First-principles data

monoclinic Hg3MgS2Te2 (Pm) by DFT (PBEsol) → ΔE_f -0.3 eV atom⁻¹
tetragonal Cd2S4SeZn3 (I-4m2) by DFT (PBEsol) → effective mass of electrons 0.13 m₀